{"compound": "Si/Si0.90625Sn0.09375 on Ge(001)", "method": "HSE06 + spin-orbit coupling", "calculated bandgap of Si [eV]": 0.469}